First-principles data

A Ru atom occupying an Al lattice site (Ru_Al) in alpha-aluminum(III) oxide (charge 0, spin 1/2, about C3 symmetry, nucleus: O with 3 Al at 1.85 to 2.02 Å and 1 Ru at 2.03 Å, 2.03 Å from the atom with the most spin, mean of 3 alike) was studied in r²SCAN on HSE06 geometries (remark: in a test radical the isotropic part was over 25% off the all-electron value), where its isotropic part of the ¹⁷O hyperfine tensor equals -2.27 MHz and its anisotropic part b of the ¹⁷O hyperfine interaction (A∥ = a_iso + 2b) equals -4.12 MHz.
The Ga–Ge complex (Ga_Zr–Ge_Zr) in monoclinic zirconium(IV) oxide (space group P21/c) (charge 0, spin 1/2, about C1 symmetry, nucleus: O with 1 Ge at 1.88 Å and 1 Zr at 2.37 Å, with the most spin) was studied in PBEsol on HSE06 geometries (remark: a lower, rearranged state exists), where its isotropic part of the ¹⁷O hyperfine tensor equals -48.2 MHz, its anisotropic part b of the ¹⁷O hyperfine interaction (A∥ = a_iso + 2b) equals -76.9 MHz, its ¹⁷O quadrupole coupling constant equals 8.62 MHz and its Voronoi spin population of the atom equals 0.507 electrons.
Within r²SCAN on HSE06 geometries, La on Hf's site next to Ta on Hf's site in HfO2 (space group Pca21) (charge +1, spin 1/2, about C1 symmetry, nucleus: O with 1 O at 2.07 Å and 4 Hf at 2.19 to 2.32 Å, 2.07 Å from the atom with the most spin) (remark: a lower, rearranged state exists; the electron may be partly the host's own; in a test radical the isotropic part was over 25% off the all-electron value) is found to have an isotropic part of the ¹⁷O hyperfine tensor of -85.4 MHz and an anisotropic part b of the ¹⁷O hyperfine interaction (A∥ = a_iso + 2b) of -63.2 MHz.
The Ca–In complex (Ca_Ga–In_Ga) in monoclinic gallium sesquioxide (charge 0, spin 1/2, on the Ga site with 6 O at a mean 2.00 Å and the Ga site with 6 O at a mean 2.00 Å, about C1 symmetry, nucleus: O with 3 Ga at 1.84 to 1.97 Å, 2.79 Å from the atom with the most spin) was studied in DFT-HSE06, where its isotropic part of the ¹⁷O hyperfine tensor equals -13.1 MHz, its anisotropic part b of the ¹⁷O hyperfine interaction (A∥ = a_iso + 2b) equals -10.8 MHz, its ¹⁷O quadrupole coupling constant equals 4.25 MHz, its asymmetry parameter η equals 0.51, its Voronoi spin population of the atom equals 0.060 electrons and its atomic s spin population ρ_s (PAW sphere) equals 0.002 electrons.